Calculated properties

HSE06 hybrid DFT gives a complex of an O vacancy defect and a Ti-for-Mg substitution (Vac_O–Ti_Mg) in B1 magnesium oxide (charge-state-specific ground-state geometry) (remark: the supercell may bias an open shell's anisotropy; not checked against measurements) a lower bound over defect orientations of the formation energy change per unit tensile biaxial strain in the (001) plane, charge +1, Fermi level at VBM of -72 meV/%, a largest (most positive) strain derivative of the formation energy among defect orientations, (001) biaxial tension, charge state +1, Fermi level at the valence band maximum of -35 meV/%, a strain derivative of the defect formation energy for uniaxial stress along [110] (tensile strain positive), charge state +1, E_F at the VBM, minimum over defect orientations of -35 meV/% and a max ∂E_form/∂ε for [110] uniaxial stress, tension positive, maximum taken over orientations, charge state q = +1, ε_F = VBM of -17 meV/%.

DD-r2SCAN predicts that a complex of a Ti-for-Hf substitution and a Ga-for-Hf substitution (Ti_Hf–Ga_Hf) in ordered Hf₀.₅Zr₀.₅O₂ in #7 (ordered alloy, lowest-energy configuration for each charge state) (remark: the pair may not be bound; the supercell may bias an open shell's anisotropy; not checked against measurements) has a gradient of formation energy against tensile biaxial strain, (001) plane, charge -2, p-type limit (E_F at VBM) of 11 meV/% and a strain derivative of the defect formation energy under uniaxial tension along [100], charge state -2, Fermi level at the VBM of 19 meV/%.

DD-r2SCAN predicts that a complex of a H interstitial and a Nb-for-Hf substitution (Hᵢ–Nb_Hf) in monoclinic hafnia (charge-state-specific ground-state geometry) (remark: the supercell may bias an open shell's anisotropy; not checked against measurements) has a gradient of formation energy against tensile biaxial strain, (001) plane, charge -1, p-type limit (E_F at VBM) of -100 meV/% and a strain derivative of the defect formation energy under uniaxial tension along [100], charge state -1, Fermi level at the VBM of -69 meV/%.

DD-r2SCAN predicts that a complex of a Nb-for-Zr substitution and a Cl-for-O substitution (Nb_Zr–Cl_O) in monoclinic zirconium dioxide in #14 (charge-state-specific ground-state geometry) (remark: the supercell may bias an open shell's anisotropy; not checked against measurements) has a gradient of formation energy against tensile biaxial strain, (001) plane, charge -1, p-type limit (E_F at VBM) of -237 meV/% and a strain derivative of the defect formation energy under uniaxial tension along [100], charge state -1, Fermi level at the VBM of -60 meV/%.

DD-r2SCAN gives Mg on Al's site next to Zr on Al's site in alpha-Al2O3 in R-3c (in its lowest form at each charge) (remark: the supercell may bias an open shell's anisotropy; not checked against measurements) a gradient of formation energy against tensile biaxial strain, (001) plane, charge +1, p-type limit (E_F at VBM) of -390 meV/%, a strain derivative of the defect formation energy for uniaxial stress along [100] (tensile strain positive), charge state +1, E_F at the VBM, minimum over defect orientations of -143 meV/% and a max ∂E_form/∂ε for [100] uniaxial stress, tension positive, maximum taken over orientations, charge state q = +1, ε_F = VBM of -132 meV/%.